DFT results

Formula	Space group	Case	Functional	Density of states within about 0.4 eV of the Fermi level [states/eV per atom]
Hf<sub>3</sub>ZrS<sub>5</sub>Te<sub>3</sub>	P3m1, No. 156	Br-on-Te substitution (site 3 of 3), 1 of 12 replaced	rVV10	0.307